DFT results

Task: estimate the DFT (PBEsol) result for HfCoNiSi3 in R3m (at 4 GPa).
Answer: near-Fermi-level density of states (DOS, window half-width ≈ 0.2 eV) 0.349 states/eV per atom

Q: What does DFT (PBEsol) give for the Mg-Ir-Al compound Mg2IrAl3 in R-3m?
A: The near-Fermi-level density of states (DOS, window half-width ≈ 0.2 eV) is 0.349 states/eV per atom, the modulus of rigidity (Hill average) is 64.28 GPa, the E_Hill is 160.4 GPa, the elastic stiffness constant C11 is 172.7 GPa, the elastic stiffness constant C12 is 57.56 GPa and the elastic stiffness constant C13 is 64.96 GPa.